{"compound": "Pt3CuAl6", "space_group": "P3m1", "method": "PET-OMAD-S (machine-learned potential)", "bulk modulus B [GPa]": 136}
{"compound": "Ti2Co6B", "space_group": "Fm-3m", "method": "PBEsol", "bulk modulus B [GPa]": 224}
{"compound": "Sr3PtGa3Ge2", "space_group": "P-62m", "method": "MACE-MPA-0 (machine-learned potential)", "bulk modulus B [GPa]": 48}
{"compound": "ZrPdGe", "space_group": "Pnma", "method": "PBEsol", "bulk modulus B [GPa]": 167}
{"compound": "Al2B5N7", "space_group": "R3m", "method": "PET-OMat-S (machine-learned potential)", "bulk modulus B [GPa]": 284}
{"compound": "Li2MgCoF6", "space_group": "R3", "method": "MACE-MPA-0 (machine-learned potential)", "bulk modulus B [GPa]": 64}
{"compound": "Nb3Ir5", "space_group": "Amm2", "method": "r2SCAN", "bulk modulus B [GPa]": 293}
{"compound": "PtNiAl3", "space_group": "P21/m", "method": "PET-OMat-S (machine-learned potential)", "bulk modulus B [GPa]": 140}
{"compound": "MgFe2", "space_group": "P63/mmc", "method": "EAM (force field)", "bulk modulus B [GPa]": 126}
{"compound": "Ca2RhPd3Ge4", "space_group": "P-4m2", "method": "vdW-DF3-opt1", "bulk modulus B [GPa]": 110}
{"compound": "In2GaSb3", "space_group": "C2/m", "method": "PET-OMAD-S (machine-learned potential)", "bulk modulus B [GPa]": 43}
{"compound": "Pd9NiSn2", "space_group": "P4/mmm", "method": "r2SCAN", "remark": "not the ground state; doubtful", "bulk modulus B [GPa]": 174}